Calculated properties

Compound  Space group  Method  Result
AgGaAl2  P4/mmm  r2SCAN meta-GGA  mean atoms-in-molecules (AIM) charge on Ag -0.80 e; mean atoms-in-molecules (AIM) charge on Ga -0.42 e; mean atoms-in-molecules (AIM) charge on Al 0.61 e
NiPtGa2  C2/m  r2SCAN meta-GGA  mean atoms-in-molecules (AIM) charge on Ni -0.25 e; mean atoms-in-molecules (AIM) charge on Pt -0.83 e; mean atoms-in-molecules (AIM) charge on Ga 0.54 e